Simulation summary

Cl1 Na1 / HSE06 / computed smallest valence-to-conduction band gap at the same k-point 6.459 eV [experiment: band gap = 9.0 eV]